Calculated properties

crystal	symmetry	case	method	remark	result
TaIn2F8	C2/m, No. 12	-	rVV10	-	density of states within about 0.4 eV of the Fermi energy 0.076 states/eV per atom
Pt3In2Cu	P-3m1, No. 164	on the lattice of Pt3Ag2Cu	DFT (PBEsol)	-	density of states within about 0.2 eV of the Fermi energy 0.539 states/eV per atom; polarization-averaged intraband plasma energy 6.659 eV; basal-plane Drude plasma energy ħω_p 6.370 eV; bare c-axis plasma frequency ω_p,c 7.202 eV; orientation-averaged ρλ product 8.765 10⁻¹⁶ Ω m²; in-plane ρ_0 × λ (⊥ c) 8.761 10⁻¹⁶ Ω m²
carbon diselenide (CSe2)	C2221, No. 20	-	DD-r2SCANH	-	calculated minimum vertical band gap 1.561 eV
Li2BaP2	I4/mmm, No. 139	-	r2SCAN meta-GGA	-	ΔE_f -1.00 eV/atom
Hf2C	P-31m	-	rVV10	-	mean atomic volume 16.5 Å³/atom
SrCdAsI	R-3m	-	r2SCAN+rVV10	-	calculated minimum vertical band gap 1.072 eV
ZrWIr6	P-6m2, No. 187	-	HSE06 hybrid DFT	-	calculated band-gap energy 0.00 eV
Ti5MoSb2	P-4m2, No. 115	-	HSE06 hybrid DFT	-	density of states within about 0.2 eV of the Fermi energy 0.997 states/eV per atom
FeIr7	Fm-3m, No. 225	-	BEEF-vdW	not the ground state; without LO-TO splitting	ω_max(Γ) 200 cm⁻¹
Sb2Al2PAs3	R3m, No. 160	-	r2SCAN meta-GGA	-	density of states within about 0.2 eV of the Fermi energy 0.344 states/eV per atom
LiFeF6	R-3	-	PET-OMat-S (machine-learned potential)	-	minimum optical phonon frequency ω_min at the Γ point (imaginary modes negative) 93.82 cm⁻¹
Y2RuPdZn	Imm2, No. 44	on the lattice of Y2RuNiZn	r2SCAN meta-GGA	-	avg. NN distance r_NN 2.652 angstrom; average nearest-neighbor distance at the 10-coordinate Pd site 2.837 angstrom